Calculated properties

DFT (LDA) gives AgMo3 (Pm-3m) a ΔH_f of 0.35 eV per atom.
PBE+U gives hexagonal gadolinium praseodymium nickel phosphide (GdPrNi₁₂P₇) (P6̄) a ΔH_f of -0.75 eV per atom.
PBE+D3 gives monoclinic Cd₂Zn₂STe₃ (Cm) a ΔH_f of -0.57 eV per atom.
PBE+D3(BJ) gives HfPt3Se8 (C2/m) a ΔH_f of -0.53 eV per atom.
PBEsol+D3 gives trigonal ordered Sb₂Se₀.₇₅S₀.₂₅ (P3m1) (remark: doubtful: it includes the strain energy of another functional's geometry) a ΔH_f of -0.12 eV per atom.
DFT-r2SCAN gives trigonal ordered SnS₀.₅Se₁.₅ (P3m1) (remark: doubtful: it includes the strain energy of another functional's geometry) a ΔH_f of -0.45 eV per atom.
DFT-PBEsol gives SnCd3O4 (P3m1) a ΔH_f of -1.03 eV per atom.
PBE+D3 gives orthorhombic In₂Al₃AsSb₄ (Imm2) a ΔH_f of -0.18 eV per atom.
Measurements on SiC (P63mc) find a formation enthalpy of -65.2 kJ/mol (6H, 298 K). PBE+D3(BJ) predicts that 6H-carborundum (started as P63mc) (remark: doubtful: it includes the strain energy of another functional's geometry) has a ΔH_f of -0.30 eV per atom.
DFT-PBE gives orthorhombic tantalum molybdenum sulfide (TaMo₃S₈) (Pmm2) (remark: doubtful: it includes the strain energy of another functional's geometry) a ΔH_f of -0.95 eV per atom.
In experiments on NaSn2 (phase not stated), the formation enthalpy is -20 kcal/mol (298 K). DFT-PBE predicts that NaSn2 (Fmmm) has a ΔH_f of -0.10 eV per atom.
DFT-PBE predicts that Ti2NbMoS8 (P3m1) (remark: doubtful: it includes the strain energy of another functional's geometry) has a ΔH_f of -1.07 eV per atom.